DFT results

r2SCAN-D4//ωB97X-D3(BJ) gives gaseous WCl(OH) (name: chloro(hydroxo)tungsten) (remark: not checked against measurements; a ground state's spin is unsure) a vertical ionization energy of 7.12 eV, an adiabatic ionisation energy of 7.06 eV, an EA_v of 0.71 eV and an adiabatic electron affinity E_ea of 1.26 eV.